We ran HSE06 on r2SCAN geometries on an In atom (neighbours O at 2.13, 2.18, 2.19, 2.21 and 2.22 Å; nearest metal Zn at 3.12 Å; 2.1 Å from the defect) at an O vacancy (charge +1; the missing O was bonded to 1 In, 1 Ga and 2 Zn; nearest metals Ga at 1.8 Å, In at 2.1 Å, Zn at 2.3 Å, Zn at 2.5 Å and In at 3.6 Å) in amorphous InGaZnO4 (cooled at 270 K/ps) (remark: not checked against measurements; a learned potential made the glass; this method's Ga and In couplings were 30 to 70% too small in two measured radicals; the isotropic part lacks core polarization; this form is never the stable one in HSE06) and found that its isotropic hyperfine constant A_iso of ¹¹⁵In is 728 MHz, its ¹¹⁵In hyperfine interaction along the principal axis of weakest coupling is 690 MHz, its middle eigenvalue of the In-115 hyperfine matrix (ordered by magnitude) is 692 MHz and its A_max(¹¹⁵In) (hyperfine principal value of largest magnitude) is 801 MHz.